PET-MAD, by classical dynamics at 300 K predicts that Sn2OIF (space group #66) (temperature: 400) has a linear thermal expansion coefficient at room temperature from molecular dynamics with a universal interatomic potential of 35.0 10⁻⁶/K.
PET-MAD, by classical dynamics at 300 K predicts that InN (space group #61) (temperature: 1600) has a linear thermal expansion coefficient at room temperature from molecular dynamics with a universal interatomic potential of 5.9 10⁻⁶/K.